When Ga2 O3 (space group C2/m, no. 12) (β-gallia-type structure, axes b < c < a, β = 104°, in tension along [101], other stresses relaxed) is calculated with DFT (PBEsol) (remark: the same calculation in r2SCAN missed its lab check), the theoretical tensile strength, taken at the first true-stress peak is 11.8 GPa. When a Sb substitutional on Si (Sb_Si) in α-quartz SiO₂ (charge 0, spin 1/2, about C1 symmetry, nucleus: Sb with 4 O at 1.90 to 1.99 Å, part of the defect and with the most spin) is calculated with HSE06 hybrid DFT, the CQ(¹²¹Sb) is -209 MHz, the asymmetry parameter of the electric-field-gradient (EFG) tensor is 0.87, the net spin within the atom's Voronoi cell is 0.380 electrons, the s-orbital spin population in the atom's PAW sphere is 0.215 electrons, the PAW-sphere p spin population of the atom is 0.063 electrons and the d-orbital spin population in the atom's PAW sphere is 0.023 electrons. When the ligand transfer F* + Al(CH3)3 → CH3* + AlF(CH3)2, which hands CH3 to a top Zn atom (originally bonded to 4 F and 1 O; already with 1 CH3 in place of as many F; already 4.5 Å from its original site) on fluorinated wurtzite ZnO(10-10), with 11.9 F per nm² (1.34 nm² cell) is calculated with RPBE//r2SCAN+rVV10 (remark: not checked against measurements; the surface is metastable, as it has a lower form), the adsorption energy before reaction (negative if bound) is -0.95 eV, the ΔE_rxn (separated reactants → separated products) is -0.28 eV, the E(adsorbed products) − E(separated reactants) is -0.16 eV and the E_des of the gaseous product is -0.12 eV. When the elementary step SiH₃I* → SiH₂I* + H* on the Ru/Si-terminated (110) surface of RuSi in the CsCl structure type is calculated with harmonic transition-state theory on RPBE//rev-vdW-DF2 (remark: it probably has a faster way to split), the base-10 logarithm of the per-site reverse rate constant in s⁻¹ at 300 °C and unit coverages is 10.3 and the log10 of the reaction probability per gas-surface collision at 300 °C is 0.0. When the product complex of the gas-phase reaction Hf(CH3O)(MeCp)2(CH3) + Si(NH2)4 → Hf(MeCp)2(CH3)(NH2) + Si(NH2)3(OCH3) (singlet; second reactant: a molecular model of an amino group; surface modeled: silicon nitride) is calculated with ωB97X-D3(BJ), the Si-O internuclear distance for the bond formed in going from reactants to products is 1.65 Å and the Mayer bond order of the Si–O bond formed in the reaction is 1.10. We ran HSE06 hybrid DFT on V_O in a-In-Ga-Zn-O (In:Ga:Zn = 2:1:3) (162-atom sample no. 4) (remark: a learned potential made the glass; not checked against measurements; the RPA puts such levels lower in energy; corrected for the glass's own relaxation) and found that its depth of the thermodynamic transition level ε(+2/0) below the CBM, using the most stable site for each charge is -0.55 eV. We ran r2SCAN with HSE06 band edges on a C substitutional on Hf (C_Hf) in polar orthorhombic HfO₂ (space group Pca2₁, no. 29) (remark: a charge may not be stable; such peaks were too low in GaN) and found that its luminescence band maximum for radiative capture of a hole by the defect with charge -3 is 3.38 eV. When a Zn atom (bonded to 5 O; 2.84 Å from the defect) at interstitial H (charge +1; as a hydroxyl; nearest metals Zn at 2.2 Å, Zn at 2.4 Å, Zn at 2.4 Å, Ga at 2.6 Å and Zn at 2.8 Å) in amorphous phase of In-Ga-Zn-O with 1:3:6 cation stoichiometry is calculated with LAK on r2SCAN geometries (remark: such values missed their lab check; a learned potential made the glass; includes a lasting rearrangement of the glass), the ⁶⁷Zn quadrupole coupling constant (C_Q) is -21.6 MHz. We ran rev-vdW-DF2 on NH₃-covered Ni-terminated δ-Ni₂Si(100), indexed with b < a < c (1.05 nm² cell) and found that its work function for an areal density of 6.7 adsorbates per nm² is 2.32 eV and its adsorbate Bader charge, averaged over the adlayer, at 6.7 adsorbates/nm² is -0.02 e. We ran r2SCAN-D4//ωB97X-D3(BJ) on the gas-phase dissociative electron attachment e⁻ + ScCl3(SMe2) → ScCl2(SMe2) + Cl⁻ (remark: not checked against measurements) and found that its thermodynamic threshold energy at 0 K is 1.83 eV. When Cl trapped at a vacancy in Mo (space group Im-3m) (vacancies in equilibrium, under 1 bar of Cl2, if no compound forms) is calculated with r2SCAN+rVV10 on rescaled r2SCAN geometries (remark: not checked against measurements), the base-10 logarithm of the solid solubility of chlorine at 100 °C in atoms per matrix atom is -44.7, the base-10 logarithm of the solid solubility of chlorine at 400 °C in atoms per matrix atom is -26.3 and the base-10 logarithm of the solid solubility of chlorine at 800 °C in atoms per matrix atom is -17.8. We ran PBEsol on r2SCAN+rVV10 geometries on perovskite SrTiO3 with 1 La for Sr and 1 N for O in 8 formula units (lowest arrangement found, stress-free, space group P1, pseudocubic axes a ≤ b ≤ c) (remark: this method missed its lab check) and found that its electronic dielectric constant along a is 6.43, its b-axis optical permittivity is 6.40 and its optical dielectric constant along the c axis is 6.86. When the aqueous conversion of [MoO2(C2H2O3)(OH)(H2O)]⁻ (distorted octahedral, singlet, ligand bound by 1 alcohol O and 1 carboxyl O) to [MoO2(C2H2O3)(OH)]⁻ (square pyramidal, singlet, ligand bound by 1 alcohol O and 1 carboxyl O) (balanced by liquid water; ligand, in any protonation state: glycolate) is calculated with LC-ωPBE-D3(BJ)/SMD//B3LYP-D4 with no outer waters (remark: not checked against measurements), the standard Gibbs free energy change at 25 °C is -10.6 kJ/mol. We ran RPBE ΔSCF on r2SCAN+rVV10 geometries on a C atom (bonded to 3 H and C; one of 3 alike) of intact adsorbed (2,4-dimethylpentadienyl)(ethylcyclopentadienyl)ruthenium on Ru(0001), with a quarter layer of O in hcp hollows (2×2) (coverage 0.99 per nm²) (remark: not checked against measurements; the hole is probably overscreened in this small cell) and found that its core-level C 1s binding-energy shift (relative to C bonded to 3 H and C in gaseous Ru(EtCp)(dmpd), 1.51 Å from its heavy neighbour, after adding the adsorbate-free surface's work function) is -0.27 eV. We ran LAK on r2SCAN geometries on an O atom (of a hydroxyl; neighbours In at 2.20 Å (which has 6 O), In at 2.21 Å (5 O), In at 2.36 Å (5 O); H at 0.989 Å; 0.99 Å from the defect) at interstitial H (charge -1; as a hydroxyl; nearest metals In at 2.2 Å, In at 2.4 Å, In at 2.5 Å, In at 3.0 Å and In at 3.4 Å) in amorphous In2O3 (remark: such values missed their lab check; a learned potential made the glass; it may ionize in a larger cell; metals trap two of the electrons, and in HSE06 such forms are almost never as stable as charge +1) and found that its ¹⁷O NMR quadrupolar coupling parameter C_Q is -4.88 MHz and its EFG tensor asymmetry is 0.39. When the gas-phase dissociation RhCl(OH)⁺ → RhCl⁺ + OH is calculated with ωB97M-V//ωB97X-D3(BJ) (remark: not checked against measurements), the reaction energy for dissociation at 0 K is 2.14 eV. When an O atom (bonded to 1 In and 2 Ga; 3.36 Å from the defect) at an O vacancy holding one H (charge -1; as H on metal; the missing O was bonded to 2 In, 1 Ga and 1 Zn; nearest metals Zn at 1.8 Å, Ga at 1.9 Å, In at 2.0 Å, In at 2.6 Å and In at 3.8 Å) in reduced-density amorphous InGaZnO₄ (ρ = 5.24 g cm⁻³) is calculated with r2SCAN meta-GGA (remark: not checked against measurements; a learned potential made the glass; it may ionize in a larger cell; metals trap two of the electrons, and in HSE06 such forms are almost never as stable as charge +1; without the cell's charged background, about 0.2 eV higher per unit of positive charge; with the core hole its sign may differ), the O 1s binding energy shift without final-state effects, relative to the O average in the defect-free film is 0.23 eV and the O 1s binding energy shift in the initial-state approximation, relative to the same atom without the defect is -0.11 eV. We ran ωB97X-D3(BJ) on the metathesis reaction MoOF₄ + SiH(CH₃)₃ → MoH(O)F₃ + SiF(CH₃)₃ in the gas phase and found that its length of the reacting Mo–F bond in the first reactant is 1.84 Å, its Mayer bond order (MBO) of the reactive Mo–F bond in the first reactant is 0.90, its Hirshfeld charge of Mo in the first reactant is 1.13 e, its r(Si-H) for the reacting bond of reactant 2 is 1.49 Å, its Mayer bond order in reactant 2 of the Si–H bond involved in the reaction is 0.94 and its Hirshfeld partial charge on the Si atom of the second reactant is 0.36 e. We ran r2SCAN meta-GGA on Zn at the Σ5 symmetric tilt grain boundary on the (310) plane with [001] tilt axis in fcc Cu (substituting for Cu 1.6 Å from the boundary plane, one solute atom per 0.81 nm²) (remark: this method missed its lab check) and found that its ΔE_seg (bulk Cu substitutional reference, negative = exothermic segregation) is -0.06 eV. We ran scalar-relativistic ωB97M-V on an isolated neutral Cd–Sb atom pair (lowest electronic state found, relative to the separate atoms) (remark: not checked against measurements) and found that its interatomic potential at 0.35 Å is 9158.2 eV, its interatomic potential at 0.4 Å is 6357.1 eV, its interatomic potential at 0.45 Å is 4617.8 eV, its interatomic potential at 0.5 Å is 3441.1 eV, its interatomic potential at 0.6 Å is 1958.6 eV and its interatomic potential at 0.7 Å is 1134.0 eV. When the band of the antisymmetric Si-Cl stretch of Cl bonded to Si (2 modes per cell) at the reacting site after the step SiCl2(g) + Cl* → SiCl3* (at a surface Si atom) on Cl-terminated Si(001)-(2×1) (2.4 nm² cell) is calculated with DFT (PBEsol) (remark: not checked against measurements; the product may have lower forms), the integrated IR absorption intensity per cell, polarised along the surface normal is 29 km/mol. When a Si dangling bond back-bonded to three Si atoms near the Si₂N₂O/Si(001) interface (1.0 Å into the Si from interface 2, total charge 0, reaction: Si-H + H′2 → Si-H′ + HH′) is calculated with r2SCAN meta-GGA (remark: one path at one site in one model; the same calculation in HSE06 missed its lab check), the E_rel of the initial state (ref. charge-neutral passivated site alone and free H₂) is 0.80 eV, the ΔETS relative to a lone neutral passivated DB and H₂ gas is 2.66 eV and the final-state energy relative to the isolated neutral passivated site and gas-phase H₂ is 0.80 eV. We ran r2SCAN meta-GGA on cubic rocksalt (B1) Al₀.₆₇Sc₀.₃₃N doped with titanium on 12.5% of the cation sites, charge-balanced by vacancies on 4.17% of the cation sites (stress-free, one quasi-random Al24Sc16Ti6N48 cell) (remark: the same calculation in HSE06 missed its lab check) and found that its calculated VBM–CBM gap (counting any defect levels) is 0.6 eV. When V_O in a-In-Ga-Zn-O (In:Ga:Zn = 1:4:1) (mean over sites) is calculated with HSE06 (relaxed in HSE06) + transition-state theory with r2SCAN prefactors (remark: a learned potential made the glass; not checked against measurements), the log10 of the vacancy jump rate in Hz at 100 °C, lowest-barrier jump, charge state +2 is 3.3, the log10 of the vacancy jump rate in Hz at 250 °C, lowest-barrier jump, charge state +2 is 6.1 and the log10 of the vacancy jump rate in Hz at 400 °C, lowest-barrier jump, charge state +2 is 7.8.